Calculated properties

Hf2AgZn2 (P4/mbm), neutral N in an interstitial position (N_i), pure-element reservoirs, 30-atom supercell
functional: DFT-r2SCAN
remark: doubtful
defect formation energy: -2.03 eV

Ba2Pd4Zn3Ga (P-4m2), neutral Zn-site vacancy (VZn) (4-fold site), pure-element reservoirs, 30-atom supercell
functional: PET-OMAD-S (machine-learned potential)
defect formation energy: 0.98 eV

Ca2Mg3Au2Ga (Cm), (010) surface plane, t_film = 4.4 Å
functional: SOGGA
WF: 3.16 eV

Sn4BiP2 (C2/m)
functional: MACE-MPA-0 (machine-learned potential)
remark: doubtful: it relaxed to a cell whose proportions differ from the given one's by over 8%
volume: 26.0 A^3/atom

Cs5H4Br (C2/m), (110) surface plane, t_film = 13.0 Å
functional: DFT-HSE06
ionization potential: 3.57 eV

wurtzite-stannite Cu2HgSiSe4, Fe incorporated on the Cu sublattice (FeCu), 1 of 8 replaced
functional: CAM-B3LYP
remark: doubtful
calculated width of the largest electronic gap close to EF: 2.998 eV

AlB2-type hafnium diboride (P6/mmm), (11-20) surface plane, t_film = 9.4 Å
functional: DFT-r2SCAN
mean distance to the closest neighbouring atom: 2.006 Å
geometric slab thickness excluding atomic radii: 7.960 Å
separation of the closest pair of atoms: 1.728 Å

Pd2Ni (I4/mmm), (100) surface plane, t_film = 4.1 Å
functional: PBEsol+DMFT
calculated E_gap: 0.00 eV

Ba2CdTeO6 (R-3), neutral O-site vacancy (VO), pure-element reservoirs, 30-atom supercell
functional: GAM
remark: doubtful: it includes the strain energy of another functional's geometry
defect formation energy: 2.88 eV

Ti2Ni (Fd-3m), Nb incorporated on the Ni sublattice (NbNi), 1 of 8 replaced
functional: OFR2
average DOS within approximately ±0.4 eV of the Fermi level: 1.096 states/eV per atom

FrScSe2 (P63/mmc), (11-20) surface plane, t_film = 4.0 Å
functional: N12-SX
ionization potential: 5.11 eV

Nb3V4Sn2 (P-3m1)
functional: DFT-PBEsol
volume: 16.0 A^3/atom

Mg2AuZn3 (R-3m)
functional: DFT-r2SCAN
average DOS within approximately ±0.4 eV of the Fermi level: 0.231 states/eV per atom

La3Pd2Si2N3 (I4/mmm)
functional: DFT-PBEsol
incompressibility: 143 GPa

SrCa3Zn2 (P4mm), (110) surface plane, t_film = 10.5 Å
functional: optPBE-vdW
WF: 3.04 eV

In2ZrI6 (R-3), sheet, 2 layers
functional: r2SCAN+rVV10
electron affinity (EA): 4.18 eV

ZrMoSi (Pnma), (010) surface plane, t_film = 3.5 Å
functional: vdW-DF-C09
average DOS within approximately ±0.2 eV of the Fermi level: 0.735 states/eV per atom

Ag2AuGaF6 (C2/m), (010) surface plane, t_film = 17.1 Å
functional: DFT-HSE06
electron affinity (EA): 4.35 eV

SrCuNiF6 (C2), neutral F interstitial, 27-atom cell
functional: LDA+U
cell spin magnetic moment: 10 Bohr magnetons
largest local magnetic moment (spin contribution): 1.917 Bohr magnetons

In4BiTe2 (I41/amd), Pb incorporated on the Bi sublattice (PbBi), 1 of 4 replaced
functional: DFT-PBEsol
remark: doubtful
energy of substitution: 0.24 eV

Mg5LaAg4 (P4/mmm)
functional: DFT-r2SCAN
cell length a: 3.310 Å
c-axis lattice parameter: 18.59 Å

Ag2ZnCl4 (I-4), Au incorporated on the Zn sublattice (AuZn), 1 of 5 replaced
functional: DFT-r2SCAN
c-axis lattice parameter: 11.19 Å
avg. dopant–NN distance (4 neighbors): 2.549 Å
relative change in mean atomic volume: -1.268 %

Ag3Cu2Al (P3m1), neutral antisite Al on the Cu sublattice (AlCu) (site 2 of 2), simulation box of 24 atoms
functional: DFT-PBEsol
average DOS within approximately ±0.4 eV of the Fermi level: 0.300 states/eV per atom

B5PAs2Sb2 (Imm2), neutral Sb vacancy (site 1 of 2), 50-atom cell, from the pure elements
functional: DFT-r2SCAN
defect formation energy: 4.67 eV

ScHfRuIr (Imm2)
functional: DFT-r2SCAN
cell length a: 4.560 Å
b-axis lattice constant: 4.561 Å
c-axis lattice parameter: 6.438 Å
mass per unit volume: 12.82 g/cm3
mean distance to the closest neighbouring atom: 2.791 Å
average distance d_avg from Hf to the 8 nearest atoms: 2.791 Å

Ti3IrO (Cmcm)
functional: SevenNet-0 (machine-learned potential)
remark: doubtful: it relaxed to a cell whose proportions differ from the given one's by over 8%
incompressibility: 187 GPa

lead(IV) sulfide (Pnnm), (010) surface plane, t_film = 10.5 Å
functional: WC
remark: doubtful: it includes the strain energy of another functional's geometry
γ_surf: 0.18 J/m2

Mn4AlGe (Pmc21), Ga incorporated on the Al sublattice (GaAl), 1 of 4 replaced
functional: DFT-r2SCAN
remark: doubtful: the result may have an error that comes from the set-up or the analysis
avg. dopant–NN distance (12 neighbors): 2.727 Å

NbNiCuAl (F-43m), (110) surface plane, t_film = 6.3 Å
functional: HSE12
remark: doubtful: it includes the strain energy of another functional's geometry
γ_surf: 2.04 J/m2

ThRh2B2C (I4/mmm)
functional: DFT-r2SCAN
volume: 12.7 A^3/atom

NiAgIn2 (Imm2), (010) surface plane, t_film = 4.3 Å
functional: HISS
remark: doubtful: the cells may differ in a second way, such as a distortion that only some of them made, so their differences needn't come from the stated change
WF: 4.06 eV

Zr3TiSe8 (R-3m), 2D form, 1-layer-thick film
functional: DFT-r2SCAN
calculated E_gap: 0.41 eV